Computed values

| compound | case | method | remark | shortest Cl_ads–In_surf bond distance [Å] | shortest Mo_ads–O_surf bond distance [Å] | largest Mo-Cl bond length change, adsorbed minus free molecule [Å] |
|---|---|---|---|---|---|---|
| MoCl5 adsorbed on hydroxylated bixbyite In2O3(111), with 3.4 bridging OH per nm² | coverage 0.56 per nm², intact | r2SCAN+rVV10 | partly dissociated, with a bond stretched by over 18%; at best metastable, as a reacted form is lower in r2SCAN+rVV10; a bond of the surface opens | 2.62 | 1.73 | 0.465 |